Computed values

With r2SCAN+rVV10//rev-vdW-DF2, we obtain for CH3CH2CH2* → CH3CHCH2* + H* on the Al-terminated RuAl(100) surface (remark: not checked against measurements) a reaction energy (each species adsorbed separately) of 0.73 eV.
Calculations on a single H atom adsorbed on a free-standing buckled antimonene monolayer with rev-vdW-DF2 yield a most stable charge with Fermi level in mid gap of 0.00 e.
With a mean-field microkinetic model on r2SCAN+rVV10//rev-vdW-DF2 (worse than guessing on published processes), we obtain for Ir growth on Ir(211) by thermal ALD, half-cycle A: Ir(acac)(CO)2, half-cycle B: H2O (doses: 10 Pa for 2 s then 100 Pa for 10 s, with 5 s purges, acac: acetylacetonate) (remark: this model missed its lab check; every site acts as a step edge in the model; the precursor already loosens a ligand as it lands; the model has no sink for the precursor's carbon, so any that stays limits growth) a lowest temperature of the ALD window (scanned from 50 to 400 °C) of 250 °C.
Calculations on the gas-phase reaction Hf(CH3)2Cp2 + Si(OH)(OSiH3)3 → Hf(OSi(OSiH3)3)(CH3)Cp2 + CH4 (second reactant: a molecular model of a lone silanol; surface modeled: silica) with r2SCAN-D4//ωB97X-D3(BJ) (remark: not checked against measurements) yield an activation enthalpy at 298 K (from separated reactants, singlet path) of -2.6 kJ/mol.